HSE06 hybrid DFT predicts that BaMnS₂O₈ (P321, no. 150) has a computed largest Eg near the Fermi energy of 6.353 eV, a computed occupied-unoccupied gap of 6.353 eV and a max. atomic spin moment ms of 4.479 μB.
HSE06 hybrid DFT gives a (100)-oriented TaZn₈ surface (I4/mmm, no. 139) (4.1-Å-thick slab) a work function of 4.20 eV.